PBEsol run on Ca2Cu [I4/mmm] finished: bulk modulus = 29 GPa
PET-OMAD-S (machine-learned potential) run on InAl4P5 [R3m] finished: bulk modulus = 79 GPa